Computed values

At the PBEsol level, a neutral vacancy on the gallium sublattice (V_Ga) in trigonal gallium antimonide (No. 156) (36-atom cell) shows a mean outward displacement of first-shell atoms from the defect site of -0.318 angstrom and a largest displacement of a host atom of 0.422 angstrom.

At the PBE level, a neutral vacancy on the oxygen sublattice (V_O) (next to 2 Hf) in monoclinic Pb2HfTiO6 (No. 6) (30-atom cell) shows a mean outward displacement of first-shell atoms from the defect site of 0.046 angstrom and a largest displacement of a host atom of 0.138 angstrom.

According to PBEsol, neutral antisite indium on the gallium sublattice (In_Ga) (site 2 of 2) in monoclinic InGa2Al3P6 (No. 8) (36-atom cell) has a mean outward displacement of first-shell atoms from the defect site of 0.140 angstrom and a largest displacement of a host atom of 0.152 angstrom.

According to PBE, a neutral N-on-Ga antisite in ScGaN2 (Pmmn) (32-atom cell) has a mean outward displacement of first-shell atoms from the defect site of 0.046 angstrom and a largest displacement of a host atom of 0.378 angstrom.

According to PBEsol, a neutral vacancy on the barium sublattice (V_Ba) in monoclinic BaPd2As2 (No. 10) (30-atom cell) has a mean outward displacement of first-shell atoms from the defect site of -0.014 angstrom and a largest displacement of a host atom of 0.077 angstrom.

According to PBE, a neutral Hf vacancy in HfZr2CN2 (P3m1) (24-atom cell) has a mean outward displacement of first-shell atoms from the defect site of 0.110 angstrom and a largest displacement of a host atom of 0.141 angstrom.

According to r2SCAN, a neutral vacancy on the fluorine sublattice (V_F) in trigonal Sc3C2F (No. 164) (24-atom cell) has a mean outward displacement of first-shell atoms from the defect site of 0.006 angstrom and a largest displacement of a host atom of 0.014 angstrom.

At the PBEsol level, a neutral vacancy on the cobalt sublattice (V_Co) in L12 TaCo3 (No. 221) (32-atom cell) shows a mean outward displacement of first-shell atoms from the defect site of -0.014 angstrom and a largest displacement of a host atom of 0.079 angstrom.